At the DFT (PBEsol) level, the (1 0 0) facet of Ni7As2Te (space group I4/mmm) (5.7 Å thick) shows a specific surface energy of 1.33 J/m2.

According to r2SCAN meta-GGA, Mg2Cd3STe4 (space group R3m) has a ΔHf of -0.82 eV/atom.

At the HSE06 hybrid DFT level, a slab model of the (110) surface of Mg-Y-Au-Ag compound MgYAuAg (thickness ≈ 7 Å) shows a theoretical energy gap of 0.00 eV.

According to MACE-MPA-0 (machine-learned potential), the dysprosium nickel phosphide DyNi2P2 (space group I4/mmm) has a ΔHf of -1.03 eV/atom.